When Al3PdCa2 (P6_3/mmc, #194) is calculated with LDA, the average DOS within approximately ±0.4 eV of the Fermi level is 0.434 states/eV per atom.
When In5GeSe2S2 (C2/m) is calculated with AM05, the average DOS within approximately ±0.4 eV of the Fermi level is 0.263 states/eV per atom.
When a Sr_Al^× center in Al2NbSr3O9 (P-3m1, #164) (45-site supercell, all Δμ = 0 relative to the elemental phases) is calculated with PET-OMat-S (machine-learned potential), the energy of formation is 6.55 eV.
We ran HSE06 on SiGeC2 (P-4m2, #115) and found that its unit-cell edge length a is 3.151 angstrom, its length of lattice vector c is 8.903 angstrom, its mass density is 4.687 g/cm^3, its average nearest-neighbour interatomic distance is 1.919 angstrom and its average distance d_avg from Si to the 4 nearest atoms is 1.899 angstrom.
When Ti3ZrCd8O16 (P2, #3) is calculated with LDA (remark: doubtful: it includes the strain energy of another functional's geometry), the E_f is -2.18 eV/atom.
When a neutral Cd-on-Te antisite (site 7 of 7) in Cd6ZnTe7 (R3m) (42-atom cell, from the pure elements) is calculated with HSE06 (remark: doubtful: it includes the strain energy of another functional's geometry), the energy of formation is 3.96 eV.
We ran HSE06 on a (100)-oriented Al2CoMn2B2 surface (Cmmm, #65) (film thickness 4.3 Å) and found that its average DOS within approximately ±0.2 eV of the Fermi level is 0.205 states/eV per atom, its spin polarization P close to the Fermi level is 41.42 % and its largest single-site spin moment (m_max) is 3.616 μ_B.
We ran r2SCAN+SOC on a V_Bi^× center in Sc4GaC2Bi (P-6m2, #187) (calculated in a cell of 32 atoms) and found that its average DOS within approximately ±0.4 eV of the Fermi level is 0.375 states/eV per atom.